formula  space group  case  functional  CBM depth below vacuum [eV]
NaCrSe2  R3m  (11-20) surface, 7.4 Å film  HSE03  4.09